Calculated properties

CoPd2 in Cmcm, spins up-down-up-down by WC -> density of states within about 0.4 eV of the Fermi level 1.720 states/eV per atom, largest spin moment on one atom 1.875 μB, energy relative to the parallel start 282.0 meV per Co atom
BaPb₂Ag₃O₆ in C2/m by r²SCAN -> density of states within about 0.4 eV of the Fermi level 0.231 states/eV per atom
LaMnAl₄ in Pmma by GGA-PBEsol -> density of states within about 0.4 eV of the Fermi level 0.557 states/eV per atom, spin polarisation near the Fermi level -48.53 %, largest spin moment on one atom 1.590 μB
L10-ordered MnGa, +3% strain along the [110] axis, no transverse cell relaxation by GGA-PBEsol (remark: not the ground state) -> density of states within about 0.4 eV of the Fermi level 1.294 states/eV per atom, largest spin moment on one atom 2.431 μB, uniaxial stress, positive in tension 1.353 GPa